Calculated properties

At the r2SCAN+rVV10 level, a C atom (bonded to 3 H and C; one of 3 alike) of intact adsorbed tBuNH2 on hydroxylated monoclinic HfO2(-111) surface (2.3 terminal OH/nm², 2.3 bridging OH/nm²) (at a coverage of 0.76/nm²) shows a C–H bond length of 1.09 angstrom, a d_C-C of 1.53 angstrom and a vertical position with respect to the top non-H surface atom prior to adsorption of 2.9 angstrom.
At the hybrid DFT (HSE06) level, C on Si's site next to Sn on Si's site in alpha-quartz SiO2 (P3221) (in its lowest form at each charge) (remark: not checked against measurements) shows an Ω_rel for q = +1 with EF at the valence-band maximum of -2.5 Å3 and a trace of the relaxation volume tensor for q = +1, EF at the CBM of 14.3 Å3.